[RPBE] ordered Ga0.5Al0.5N in No. 156: calculated band gap E_g = 2.82 eV
[LDA] HfVO4 in No. 26, ε_[001] = +1%, uniaxial: calculated band gap E_g = 0.00 eV